Computed values

An O atom (bonded to 2 In and 2 Ga; to 2 In, 1 Ga and 1 Zn without the defect; 3.94 Å from the defect) at an O vacancy holding one H (charge -1; as H on metal; the missing O was bonded to 1 In, 1 Ga and 1 Zn; nearest metals Zn at 1.6 Å, In at 2.0 Å, Ga at 2.5 Å, Zn at 3.1 Å and Zn at 3.5 Å) in a-InGaZnO$_4$ obtained at a quenching rate of 270 K ps⁻¹ was studied in LAK on r²SCAN geometries (remark: such values missed their lab check; a learned potential made the glass; it may ionize in a larger cell; metals trap two of the electrons, and in HSE06 such forms are almost never as stable as charge +1; includes a lasting rearrangement of the glass), where its ¹⁷O quadrupole coupling C_Q (eQV_zz/h) equals 1.25 MHz.
Within r²SCAN+rVV10, the reaction N-H* + Si2Cl6 → N-Si(SiCl3)Cl2* + HCl (first ligand exchange; SiCl3 = trichlorosilyl) on Si(100)-(2×1) fully terminated by H–Si–Si–NH$_2$ dimers, all oriented the same way along the row (cell area 1.18 nm²) (remark: its k-points omit Γ, so the gap may be too wide) is found to have a highest occupied level of the slab relative to the vacuum level before the reaction of -4.53 eV, a lowest unoccupied orbital energy of the unreacted slab on the vacuum scale of -3.01 eV and a position of the slab's highest filled level on the vacuum scale following the reaction and release of any volatile product of -4.97 eV.
A C atom (in C4H12NSi; bonded to 3 H and C; one of 3 alike) of reacted SiH2(NHtBu)2 (split into C4H12NSi (on Hf and O) and C4H10N (on Hf)) on HfO$_2$(-111) (monoclinic, clean surface) (coverage = 0.76/nm2) was studied in r²SCAN+rVV10 (remark: other products may be lower), where its shortest C–H bond length equals 1.09 Å, its longest C-H bond distance equals 1.10 Å, its C–C bond length equals 1.53 Å and its perpendicular height above the outermost heavy atom of the adsorbate-free substrate equals 1.9 Å.
Within r²SCAN on r²SCAN+rVV10 geometries, an F atom (bonded to 2 Ru of the surface) of reacted SF6 (split into F3S (with no bond to the surface) and 3 × F (on Ru)) on Ru(0001), with a quarter layer of O in hcp hollows (2×2) (coverage 0.99 per nm²) (remark: other products may be lower) is found to have a ground-state QTAIM charge of F of -0.65 e, a Bader charge of F with the core hole (hole charge included) of -0.04 e and an increase in the adsorbate's Bader electron population with the core hole (an overestimate of the charge transfer) of 0.44.